We ran GGA-PBE on neutral antisite nitrogen on the carbon sublattice in calcium cyanamide (R-3m, No. 166) (32 atoms/cell) and found that its mean outward shift of the defect site's first shell of neighbours is -0.003 Å and its largest shift of a host atom is 0.017 Å. When LaCu2Sn2 (P4/nmm, No. 129) is calculated with PET-OMat-S (machine-learned potential), the formation energy is -0.48 eV per atom. We ran GGA-PBEsol on the (010) surface of La3SiI5 (P-1) (8.7 Å film) and found that its calculated band gap is 0.48 eV. When Te substituting for S (next to 1 Sn and 2 Zr) in ZrSnS4 (P2/m) (1 in 16) is calculated with SevenNet-0+D3(BJ) (machine-learned potential), the substitution energy is 0.84 eV.